First-principles data

1. monoclinic W2VN3 [No. 12]: r²SCAN magnetization M 0.00 μB per atom